Simulation summary

* anatase-type TiO2 containing 1 oxygen vacancy and 1 Ti-site Ca for every 8 formula units, lowest-energy configuration found, relaxed at zero stress, space group Cm, ideal anatase axes a ≤ b, single domain, clamped, 0 K: r2SCAN+rVV10 with PBEsol's Born charges and ε∞ (remark: this method missed its lab check; the anatase cell is probably only metastable; the cell is polar, so this may be a frozen ferroelectric's response) mean static relative permittivity 39.9, εs along a 57.9, static εr along b 40.6, static dielectric constant along c 21.2
* polar Pca2₁ phase of ZrO2 with 6.25 cat.% Lu and compensating vacancies on 1.56% of O sites, (111) film, biaxial strain ε = -2%, one quasi-random cation arrangement in a Zr30Lu2O63 cell: PBEsol (remark: not checked against measurements) ⟨ε^S⟩, static relative permittivity 25.1, low-frequency dielectric constant along the growth direction at constant strain 25.7, average high-frequency dielectric constant ε∞ 5.43, static dielectric constant along the long a axis at fixed strain 21.2, low-frequency dielectric constant along [010], clamped cell 26.2, κ along the polar axis c (static, fixed strain) 27.9
* monoclinic (P21/c) Hf0.5Zr0.5O2 with Si on 6.25% of the cation sites, clamped to the polar phase's (001) plane at 0% biaxial strain, in its own lowest orientation, one quasi-random Hf15Zr15Si2O64 cell: PBEsol (remark: not checked against measurements) ⟨ε^S⟩, static relative permittivity 18.7, clamped static ε⊥ with the long axis and the twofold axis in-plane 21.7, average high-frequency dielectric constant ε∞ 5.03, minimum principal static dielectric constant (clamped, constant strain) 16.2, middle eigenvalue of the static dielectric tensor at fixed strain 18.3, highest principal static relative permittivity at constant strain 21.8
* polar Pca2₁ phase of Hf0.5Zr0.5O2 with 12.5 cat.% La and compensating vacancies on 3.12% of O sites, fully relaxed Hf14Zr14La4O62 supercell, one special quasi-random structure: r2SCAN ⟨ε^S⟩, static relative permittivity 27.8, static dielectric constant along the long a axis at fixed strain 24.1, low-frequency dielectric constant along [010], clamped cell 26.7, κ along the polar axis c (static, fixed strain) 32.5
* aluminum and tantalum co-doped HfO2, monoclinic P21/c polymorph, 12.5% and 12.5% of cation sites respectively, fully relaxed Hf24Al4Ta4O64 supercell, one special quasi-random structure: HSE06 ⟨ε^S⟩, static relative permittivity 18.6, minimum principal static dielectric constant (clamped, constant strain) 16.0, middle eigenvalue of the static dielectric tensor at fixed strain 19.0, highest principal static relative permittivity at constant strain 20.7
* monoclinic P21/c HfO2 with 6.25% cation-site Sr doping and 3.12% of O sites vacant for charge compensation, lattice-matched to the polar phase's (111) plane under +2% biaxial strain, own minimum-energy orientation, cation disorder from a single Hf30Sr2O62 SQS: PBEsol (remark: not checked against measurements) ⟨ε^S⟩, static relative permittivity 21.1, strain-clamped static relative permittivity normal to the film, long axis at about 55° and twofold axis at about 55° to the normal, which lies in the obtuse angle 25.6, average high-frequency dielectric constant ε∞ 4.96, minimum principal static dielectric constant (clamped, constant strain) 16.3, middle eigenvalue of the static dielectric tensor at fixed strain 20.6, highest principal static relative permittivity at constant strain 26.3
* t-phase ZrO2 (space group P42/nmc) with 37.5 cation% Ce, fully relaxed Zr20Ce12O64 supercell, one special quasi-random structure: PBEsol (remark: the same calculation in r2SCAN+rVV10 missed its lab check) ⟨ε^S⟩, static relative permittivity 44.4, minimum principal static dielectric constant (clamped, constant strain) 29.8, middle eigenvalue of the static dielectric tensor at fixed strain 46.7, highest principal static relative permittivity at constant strain 56.7
* perovskite CaTiO3 with 2 Y for Ca and 2 Al for Ti in 8 formula units, one quasi-random cell, stress-free, space group P1, pseudocubic axes a ≤ b ≤ c, single domain at 0 K and fixed strain: LDA (remark: the same calculation in r2SCAN+rVV10 missed its lab check; the perovskite cell's tilts and polarity may come from its cation order; the cell is polar, so this may be a frozen ferroelectric's response; r2SCAN+rVV10 overestimates undoped CaTiO3's permittivity) mean static relative permittivity 59.7, εs along a 58.8, static εr along b 65.5, static dielectric constant along c 54.9
* monoclinic P21/c HfO2 with 12.5% cation-site La doping and 3.12% of O sites vacant for charge compensation, fully relaxed Hf28La4O62 supercell, one special quasi-random structure: r2SCAN+rVV10 ⟨ε^S⟩, static relative permittivity 18.5, minimum principal static dielectric constant (clamped, constant strain) 16.0, middle eigenvalue of the static dielectric tensor at fixed strain 19.0, highest principal static relative permittivity at constant strain 20.5
* gallium and tantalum co-doped HfO2, monoclinic P21/c polymorph, 12.5% and 12.5% of cation sites respectively, fully relaxed Hf24Ga4Ta4O64 supercell, one special quasi-random structure: HSE06 ⟨ε^S⟩, static relative permittivity 18.7, minimum principal static dielectric constant (clamped, constant strain) 16.0, middle eigenvalue of the static dielectric tensor at fixed strain 19.2, highest principal static relative permittivity at constant strain 21.0
* P42/nmc tetragonal ZrO2, Gd on 18.8% of cation sites, compensating O vacancies on 4.69% of O sites, fully relaxed Zr26Gd6O61 supercell, one special quasi-random structure: r2SCAN (remark: the same calculation in r2SCAN+rVV10 missed its lab check; the tetragonal cell is distorted, and is tetragonal only on average; nearer to cubic than to tetragonal) ⟨ε^S⟩, static relative permittivity 34.9, minimum principal static dielectric constant (clamped, constant strain) 30.7, middle eigenvalue of the static dielectric tensor at fixed strain 36.0, highest principal static relative permittivity at constant strain 37.9
* tetragonal (P42/nmc) HfO2 with Gd on 3.12% of the cation sites and Nb on 3.12% of the cation sites, stress-free, one quasi-random Hf30GdNbO64 cell: r2SCAN+rVV10 (remark: this method missed its lab check) ⟨ε^S⟩, static relative permittivity 72.3, minimum principal static dielectric constant (clamped, constant strain) 17.8, middle eigenvalue of the static dielectric tensor at fixed strain 92.0, highest principal static relative permittivity at constant strain 107.1
* P42/nmc tetragonal ZrO2, Dy on 12.5% of cation sites, compensating O vacancies on 3.12% of O sites, fully relaxed Zr28Dy4O62 supercell, one special quasi-random structure: LDA (remark: the same calculation in r2SCAN+rVV10 missed its lab check) ⟨ε^S⟩, static relative permittivity 32.9, minimum principal static dielectric constant (clamped, constant strain) 27.0, middle eigenvalue of the static dielectric tensor at fixed strain 34.8, highest principal static relative permittivity at constant strain 36.8
* anatase TiO2 with 2 Al for Ti and 1 O vacancy in 8 formula units, lowest arrangement found, (001) film at 0% biaxial strain, space group P-1, the ideal anatase cell's axes a ≤ b, single domain at 0 K and fixed strain: LDA (remark: the same calculation in r2SCAN+rVV10 missed its lab check; the anatase cell is partly reconstructed; its symmetry isn't settled) mean static relative permittivity 18.7, static dielectric constant perpendicular to the film 18.5, εs along a 16.8, static εr along b 20.7, static dielectric constant along c 18.4
* nitrogen-doped polar orthorhombic ZrO2 (space group Pca2_1), N on 3.12% of anion sites, compensating V_O on 1.56% of O sites, Zr32O61N2 supercell, cell shape and volume relaxed to zero stress: LDA ⟨ε^S⟩, static relative permittivity 24.6, static dielectric constant along the long a axis at fixed strain 21.4, low-frequency dielectric constant along [010], clamped cell 26.0, κ along the polar axis c (static, fixed strain) 26.4
* P42/nmc tetragonal Hf0.5Zr0.5O2, Yb on 6.25% of cation sites, compensating O vacancies on 1.56% of O sites, fully relaxed Hf15Zr15Yb2O63 supercell, one special quasi-random structure: PBEsol (remark: the same calculation in r2SCAN+rVV10 missed its lab check) ⟨ε^S⟩, static relative permittivity 49.3, minimum principal static dielectric constant (clamped, constant strain) 21.7, middle eigenvalue of the static dielectric tensor at fixed strain 57.7, highest principal static relative permittivity at constant strain 68.6